DFT results

Q: What does DFT-HSE06 give for an In dangling bond (backed by two P and one O) with added F near the interface of Al2O3 on In-terminated InP(001) (0.4 Å into the InP from interface 1, the upper cation-terminated (001) face of InP against Al2O3) (remark: one site in one model; includes a wider rearrangement of the stack; the site was built around H, so may be tight; a lower structure may be missing; the passivant also bonds to other atoms; not checked against measurements)?
A: The F BE w.r.t. isolated atom (Fermi level at InP VB maximum, positive = bound) is 3.75 eV and the BE w.r.t. free F atom (positive = bound, midgap EF in InP) is 4.42 eV.

Task: estimate the HISS result for a •N≡Si2Ga dangling bond with an added F, near the interface of Si₃N₄ on polar-face Al₀.₂₅Ga₀.₇₅N (1.4 Å into a-Si₃N₄ from interface 1, where Si₃N₄ meets the metal-polar (0001) face of Al₀.₂₅Ga₀.₇₅N) (remark: one site in one model; the carrier is trapped on other atoms nearby; the site was built around H, so may be tight; a lower structure may be missing; a nearby site is lower; a lower state of another sort isn't counted; not checked against measurements).
Answer: detachment energy of fluorine as a free atom, with the charge state staying at 0 1.47 eV

Task: estimate the r2SCAN+rVV10 result for a near-interface V_O–F defect in an a-Al₂O₃/ML MoS₂ stack (a-Al₂O₃ side of interface 1, d = 1.5 Å) (remark: one site in one model; not checked against measurements).
Answer: detachment energy of fluorine as a free atom, with the charge state staying at +1 7.67 eV

Task: estimate the DFT-r2SCAN result for V_O with added F near the a-HfO₂/a-Al₂O₃ interface (a-Al₂O₃ side of interface 1, d = 0.1 Å) (remark: one site in one model; the defect moves or rebonds away from this site; a lower structure may be missing; includes a wider rearrangement of the stack; not checked against measurements).
Answer: binding energy of F relative to a free F atom (positive if bound), Fermi level at the VBM of amorphous HfO₂ 2.39 eV and binding energy of F relative to a free F atom (positive if bound), Fermi level at midgap of amorphous HfO₂ 4.61 eV

Q: What does DFT-r2SCAN give for an interfacial N dangling bond backed by three Ga, with F added, in HfO₂/GaN(0001) (1.2 Å into the GaN from its (0001̄) nitrogen-face interface with HfO₂ (interface 2)) (remark: one site in one model; the site was built around H, so may be tight; a lower structure may be missing; the passivant doesn't stay bonded at the defect; the defect moves or rebonds away from this site; not checked against measurements)?
A: The detachment energy of fluorine as a free atom, with the charge state staying at -1 is 2.95 eV and the F BE w.r.t. isolated atom (Fermi level at GaN VB maximum, positive = bound) is 2.75 eV.

Q: What does DFT-r2SCAN give for an O-vacancy center plus extra F in the near-interface region of the Si₄O₅N₂/Si(001) structure (0.6 Å from interface 2 on the Si side) (remark: one site in one model; a nearby site is lower; a lower state of another sort isn't counted; not checked against measurements)?
A: The detachment energy of fluorine as a free atom, with the charge state staying at 0 is 4.50 eV, the fluorine binding energy referenced to the free atom for a Fermi level at the silicon valence band edge (positive when bound) is 4.73 eV, the binding energy relative to an isolated F atom with the Fermi level at Si midgap (positive = bound) is 4.50 eV and the dissociation energy to release a free F atom with the Fermi level at the CBM of Si (positive if bound) is 4.59 eV.